Calculated properties

gaseous SeMe⁺, triplet, cation of: methylselenium / B2GP-PLYP-D3(BJ)//ωB97X-D3(BJ) (remark: the singlet is spin-contaminated, so the true gap is probably about twice this) / ΔE_elec(singlet − triplet) 0.43 eV
amorphous InGaZnO4 of low density (5.24 g/cm³), O atom (bonded to 1 In, 1 Ga and 1 Zn; 3.89 Å from the defect) at interstitial H (charge -1; as a hydroxyl; nearest metals In at 2.4 Å, In at 2.5 Å, Zn at 2.6 Å, Zn at 2.8 Å and Ga at 3.1 Å) / HSE06 on r2SCAN geometries (remark: such values missed their lab check; a learned potential made the glass; metals trap two of the electrons, and in HSE06 such forms are almost never as stable as charge +1; includes a lasting rearrangement of the glass) / oxygen-17 quadrupolar coupling C_Q 4.63 MHz
fluorinated anatase TiO2(101) at 10.3 F/nm², reaction Ti* + 4 F* + 4 Al(CH3)3(g) → Ti vacancy + Ti(CH3)4(g) + 4 AlF(CH3)2(g) at a top Ti atom (originally bonded to 4 O and 2 F), 1.16 nm² cell / r2SCAN+rVV10 (remark: this method missed its lab check on which materials etch) / overall reaction energy per atom removed 4.33 eV
Au in No. 225, migration of a substitutional Fe impurity atom into a neighboring V_Au, 2.92 Å jump with fractional vector 0, 0.5, 0.5 / r2SCAN + a wind-force scattering model (remark: this method missed its lab check; rough, as its electronic state may switch along the path; the functionals differ widely) / wind effective valence times resistivity, K, with the current parallel to the atomic jump (negative sign for a wind force along the electron flow) -121 μΩ cm
amorphous oxide with a metal composition of In:Ga:Zn = 4:2:3, O atom (bonded to 2 In and 2 Ga; 2.92 Å from the defect) at an O vacancy (charge +2; the missing O was bonded to 2 In and 2 Ga; nearest metals Ga at 2.3 Å, In at 2.3 Å, Ga at 2.6 Å, In at 2.6 Å and In at 3.4 Å) / LAK on r2SCAN geometries (remark: such values missed their lab check; a learned potential made the glass) / oxygen-17 quadrupolar coupling C_Q 2.18 MHz
Si(100)(2×1) with two H atoms per dimer (one on each Si), etch step H(g) → H (on the site's neighbour Si), with none of the surface's bonds parted (the first reaction of H• near the Si-Si back bond of (*O)(*Si)(*SiH)SiH; O inserted in one of its back bonds), 1.18 nm² cell / RPBE//r2SCAN+rVV10 (remark: not checked against measurements) / ΔE (separated reactants → product) -0.81 eV
clean TiN (100) facet, reaction toluidine → C7H8N* + H* (by C-H scission, on the surface's metal atoms; toluidine = p-toluidine), 1.16 nm² cell / r2SCAN+rVV10 (remark: not checked against measurements) / reaction energy from the separated reactants to the adsorbed products, with the surface annealed -0.66 eV
free-standing wurtzite (P6_3mc) ZnO(10-10) slab with 6 cation layers, 2×1 cell, with 1 H2O taken up on each face per 34 Å² cell / one-shot HSE06 on r2SCAN+rVV10 orbitals and geometries (remark: not checked against measurements) / E_rel (refs. bulk P63mc WZ and free H2O, 0 K) 79.0 meV per cation
N2H4* → 2 NH2* on Mo(110) / harmonic transition-state theory on RPBE//rev-vdW-DF2 / log10(k_1/s⁻¹), forward step, T = 200 °C 11.3 / log10(k_1/s⁻¹), forward step, T = 300 °C 11.7 / log10(k_1/s⁻¹), forward step, T = 400 °C 12.0 / log10 of the reverse rate coefficient in s⁻¹ per surface site at 300 °C, for unit coverages of the reacting species -11.7 / log₁₀ of the surface reaction probability per collision from the gas phase at 300 °C 0.0
Ta2N (tantalum nitride) in No. 162, solute Co atoms, rich limits set by the pure elements or spontaneous vacancies, ignoring other compounds / RPBE on r2SCAN geometries (remark: not checked against measurements) / Q_int (equilibrium, Ta-rich, from the most stable site) 3.20 eV / Q_int (equilibrium, N-rich, from the most stable site) 4.37 eV
wet-etch step in which aqueous OH⁻ breaks the Si-O bond of SiF2-O in a SiF2O(SiH2O) ring model of strained SiO2, 3 further explicit waters, etchant at 1 mol/L, associative path / ωB97M-V/SMD//B3LYP-D4 (remark: this method missed its lab check) / ΔE_elec of the reactant complex vs. separated reactants -17.8 kJ mol⁻¹ / electronic energy of the adduct intermediate relative to the separated reactants -196.5 kJ mol⁻¹ / electronic energy of TS2 (Si-O bond cleavage) relative to the separated reactants -189.2 kJ mol⁻¹ / ΔE_elec of the product complex vs. separated reactants -259.2 kJ mol⁻¹
SiIOC(CH3)(CHC(CH3)(O))* → SiOC(CH3)(CHC(CH3)(O))* + I* on Ni/Si-terminated NiSi(111) / harmonic transition-state theory on rev-vdW-DF2 (remark: this method missed its lab check on barriers) / log10(k_1/s⁻¹), forward step, T = 200 °C 8.4 / log10(k_1/s⁻¹), forward step, T = 300 °C 9.2 / log10(k_1/s⁻¹), forward step, T = 400 °C 9.7
amorphous oxide of Ga and Zn in the atomic ratio 1:1, O atom (bonded to 1 Ga and 3 Zn; to 1 Ga and 2 Zn without the defect; 2.30 Å from the defect) at an O vacancy (charge +2; the missing O was bonded to 1 Ga and 3 Zn; nearest metals Ga at 2.1 Å, Zn at 2.2 Å, Zn at 2.2 Å, Zn at 2.2 Å and Ga at 3.0 Å) / LAK on r2SCAN geometries (remark: such values missed their lab check; a learned potential made the glass; includes a lasting rearrangement of the glass) / oxygen-17 quadrupolar coupling C_Q -2.43 MHz
Ta vacancy in a stack of monoclinic HfO2(001) between TaN(001) electrodes, in the electrode's outer plane at interface 1, at a site bonded to 4 N + 1 O, 7.5×10¹³ per cm² / r²SCAN (remark: one site in one model; includes another atom's leaving its site; another form of the defect shifts it differently; includes a wider rearrangement of the stack; only its sign was checked against measurements) / electron barrier shift (positive for an increase in effective work function) -0.15 eV
a Si dangling bond (backed by three Si) near the interface of La-doped HfO2/SiO2 on Si(001), 0.7 Å into the Si from interface 4, the lower (001) face of Si against SiO2 / r²SCAN (remark: one site in one model; the same calculation in HSE06 failed its lab check) / defect effective U parameter centered on charge state 0 0.90 eV
D022 Al3Ti, (110) top surface, current along [1-11], single crystal with fully diffuse surfaces, D022 structure / r2SCAN + a Boltzmann size-effect model (remark: not checked against measurements; its bulk resistivity comes from a calculation that missed its lab check) / resistivity of a 5 nm wide square wire at 295 K 38.3 μΩ cm / resistivity of a 10 nm wide square wire at 295 K 24.0 μΩ cm / resistivity of a 20 nm wide square wire at 295 K 16.7 μΩ cm